DFT results

## Sc2Au4ZnGa [R-3m]
r2SCAN+SOC results
remark: doubtful: it includes the strain energy of another functional's geometry
ΔE_f: -0.66 eV per atom

## MgCd4HgS6 [Cm], neutral S vacancy (site 4 of 6), 36-atom cell, from the pure elements
r²SCAN results
formation enthalpy: 2.23 eV

## β-TcCl3, isolated sheet, 3 layers
r²SCAN results
work function: 5.59 eV

## (110)-oriented BaPtPdAl2 surface [Cmme], 4.5 Å film
HSE results
remark: doubtful
electronic density of states near the Fermi level (within about 0.2 eV): 0.430 states/eV per atom

## TaSn3S8 [P2/m], neutral sulfur vacancy (site 2 of 4), 24-atom cell
r2SCAN+D3(BJ) results
average outward displacement of the defect's nearest neighbors: -0.089 Å
maximum host-atom displacement: 1.277 Å

## (10-10)-oriented Pd2InGa surface [P63/mmc], 10.8 Å film
optPBE-vdW results
remark: doubtful: it includes the strain energy of another functional's geometry
specific surface energy: 1.42 J/m2

## Sc6BiO12 [R-3]
GGA-PBEsol results
cell volume per atom: 11.6 A^3/atom

## MoP, (110) slab, about 8 Å thick, with As for the outermost P
HSE12 results
work function: 4.46 eV

## Sc5Ni4Zn [P4/mmm], (101) surface, 12.4 Å film
HSE results
remark: doubtful
electronic density of states near the Fermi level (within about 0.2 eV): 0.529 states/eV per atom

## (110)-oriented In3Se2S2 surface [C2/m], 14.8 Å film
r2SCAN+rVV10 results
computed bandgap: 0.45 eV

## ZrTiN2 [P-3m1], neutral Zr-on-Ti antisite (site 2 of 2), 48-atom cell, from the pure elements
r²SCAN results
formation enthalpy: 0.01 eV

## AgBiSF2 [Cmcm]
HISS+SOC results
electron band mass: 0.85 m0